Te2AsPSe (space group C2/m) was studied in r2SCAN+D3(BJ) (remark: doubtful: the cell and its end members may not have kept one structure), where its alloy formation enthalpy from the R-3m parent compounds Te2As2Se and Te2P2Se equals 7.476 meV atom⁻¹.